Computed values

Sr6In5Ga [Cmmm] by r2SCAN => In 5s PDOS per atom integrated over occupied states 1.6, normalized first moment of the occupied In 5s projected density of states about E$_{F}$ -5.17 eV, In 5p PDOS per atom integrated over occupied states 2.6, normalized first moment of the occupied In 5p projected density of states about E$_{F}$ -1.22 eV, Ga 4s PDOS per atom integrated over occupied states 1.7, normalized first moment of the occupied Ga 4s projected density of states about E$_{F}$ -5.70 eV
NiPt$_{2}$ [No. 14] by r2SCAN => DOS at E$_{F}$ with SOC 0.92 per eV per atom, cohesive energy per atom with spin-orbit coupling (SOC) 5.03 eV/atom
Ca$_{2}$Mn$_{7}$P$_{4}$ [No. 31] by r2SCAN => mean atomic volume 15.9 A^3/atom
Ca$_{2}$MgPt$_{4}$Al$_{3}$ [No. 115] by r2SCAN => minimum Pt–Al interatomic distance 2.48 Å, minimum Mg–Pt interatomic distance 2.60 Å, minimum Ca–Pt interatomic distance 3.18 Å
TiMnAu$_{4}$ [No. 123] by r2SCAN => volume scaling exponent of the magnetic moment 0.67, inverse volume compressibility 143 GPa
HfRh$_{6}$In$_{5}$ [No. 65] by r2SCAN => interband ε$_{2}$ averaged over 800–2500 nm 24
FeAuI$_{4}$ [No. 82] by r2SCAN+U+rVV10 shifted to the HSE06 gap => index of refraction at 589 nm for light polarized perpendicular to the c-axis 3.73, refractive index n in the crystallographic c direction at λ = 589 nm 4.63
Ir$_{2}$TaAl [No. 139] by r2SCAN => mean atomic volume 15.0 A^3/atom
Ba$_{2}$IrPtGe [No. 129] by r2SCAN => ρλ product along the least favorable axis 155 ×10⁻¹⁶ Ω m²
Mg$_{2}$TeI$_{2}$ [No. 166] by r2SCAN+rVV10 shifted to the HSE06 gap => index of refraction at 589 nm for light polarized perpendicular to the c-axis 2.46, refractive index n in the crystallographic c direction at λ = 589 nm 2.38
ScPdPt6 [P4/mmm] by r2SCAN => interband ε$_{2}$ averaged over 800–2500 nm 58
Lu3Ru2Ge3 [Cmcm] by r2SCAN => L* 72, a* (CIELAB colour) 2, b* (CIELAB color) 0.00, C*$_{ab}$ 2
SmMn7O12 [Im-3] by r2SCAN+U (remark: 4f levels left out) => total magnetic moment μ$_{tot}$ excluding 4f electrons 28.00 μB per formula unit, magnetization excluding 4f moments 1.58 T, P(E$_{F}$) in % without 4f magnetic moments 100
Na$_{6}$O(PO$_{4}$)Cl [No. 216] by r2SCAN => minimum P–O interatomic distance 1.55 Å, minimum Na–O interatomic distance 2.21 Å, minimum Na–Cl interatomic distance 3.30 Å
CaTiPt$_{2}$ [No. 123] by r2SCAN => volume-normalized absorption cross section of a small nanosphere in water (400–700 nm) 20 μm²/μm³, volume-normalized absorption cross section of a small nanosphere in water (700–1350 nm) 4.9 μm²/μm³
CoPdPt3 [C2/m] by r2SCAN => volume scaling exponent of the magnetic moment 0.30, inverse volume compressibility 227 GPa
CuMg$_{30}$AlO$_{32}$ [No. 123] by r2SCAN => mean atomic volume 9.3 A^3/atom
Pd$_{6}$Pt$_{3}$Ga [No. 11] by r2SCAN => minimum Pd–Ga interatomic distance 2.55 Å, Pd–Pd nearest-neighbor distance 2.69 Å, minimum Pd–Pt interatomic distance 2.72 Å, Pt–Pt nearest-neighbor distance 2.75 Å
BaNdSn2S6 [Pmc21] by r2SCAN => effective mass of holes in the a direction 3.0 m_e, effective hole mass along the crystallographic c axis 4.0 m_e, m$_{h}$* along b 32 m_e
La$_{2}$MgIr$_{2}$Al [No. 72] by r2SCAN => D(E$_{F}$) 0.62 per eV per atom
ScRhPtAu [No. 47] by r2SCAN (remark: metallic, and in good metals electrons carry most of the heat) => Wiedemann–Franz estimate of κ$_{e}$ at T = 300 K 34 W m⁻¹ K⁻¹, K/G 2.29, longitudinal sound velocity 4.61 km s⁻¹, transverse elastic wave velocity v$_{t}$ 2.42 km s⁻¹, average sound speed v$_{avg}$ 2.71 km s⁻¹, θ$_{Debye}$ 320 K, minimum lattice thermal conductivity 0.83 W m⁻¹ K⁻¹
Ti$_{4}$Ta$_{2}$Nb [No. 2] by r2SCAN => minimum Ti–Nb interatomic distance 2.78 Å, minimum Ta–Nb interatomic distance 2.80 Å
Eu$_{4}$Bi$_{2}$O [No. 139] by r2SCAN+rVV10 (remark: metallic, and in good metals electrons carry most of the heat) => K/G 1.62, longitudinal sound velocity 3.20 km s⁻¹, transverse elastic wave velocity v$_{t}$ 1.86 km s⁻¹, average sound speed v$_{avg}$ 2.06 km s⁻¹, θ$_{Debye}$ 200 K, minimum lattice thermal conductivity 0.41 W m⁻¹ K⁻¹
K$_{2}$TlAgF$_{6}$ [No. 14] by r2SCAN => Bader partial charge averaged over K sites 0.90 e, Bader partial charge averaged over Tl sites 1.87 e, Bader partial charge averaged over Ag sites 0.83 e, Bader partial charge averaged over F sites -0.75 e
Zr$_{4}$GeC$_{2}$Sb [No. 187] by r2SCAN => D(E$_{F}$) 0.48 per eV per atom
Fe2CeBa2O6 [No. 166] by r2SCAN+U => mean atomic volume 17.1 A^3/atom
YPt$_{6}$Ga$_{4}$ [No. 187] by r2SCAN => imaginary part of the dielectric constant due to interband transitions at 3 eV 15, imaginary part of the dielectric constant due to interband transitions at 5 eV 7.6
K$_{5}$AuSb$_{2}$ [No. 166] by r2SCAN+rVV10 shifted to the HSE06 gap => index of refraction at 589 nm for light polarized perpendicular to the c-axis 2.72, refractive index n in the crystallographic c direction at λ = 589 nm 4.41
HfNi$_{2}$Si$_{3}$ [No. 139] by r2SCAN => wavelength of the dip in reflectivity 450 nm, reflectivity at the dip 47 %
La$_{8}$Ge$_{5}$S [No. 82] by r2SCAN => net magnetic moment μ 0.12 μB per atom
Nd2Re3B6 [C2/c] by r2SCAN => average Bader volume of Nd 16.9 Å^3, average Bader volume of Re 16.1 Å^3, average Bader volume of B 9.1 Å^3
Tl$_{2}$CrZr$_{2}$S$_{6}$ [No. 12] by r2SCAN shifted to the HSE06 gap => zero-frequency electronic refractive index 3.17, high-frequency dielectric constant 10.1, RI at 589 nm 2.56, birefringence Δn at long wavelengths 0.672, birefringence (λ = 589 nm) 0.524, lowest photon energy with direct absorption coefficient α$_{dir}$ ≥ 1 μm⁻¹ 0.94 eV